DFT results

Formula & Space group & System & Theory & Calculated direct gap Eg,dir [eV] & expt. \\
\hline
NaMgAsO4 & I-4 & at 20 GPa & r2SCAN+D3(BJ)-ATM & 4.971 & - \\
orthorhombic Sb2Se3 & - & +2% [001] uniaxial strain, lateral dimensions fixed & rVV10 & 0.799 & unstrained Sb2Se3 (orthorhombic, Pnma): smallest direct gap 1.17 eV (298 K) \\